Computed values

Calculations on Al₂AsSb (space group P4̄m2, No. 115) with MACE-MPA-0 (machine-learned potential) yield a bulk modulus K of 60 GPa.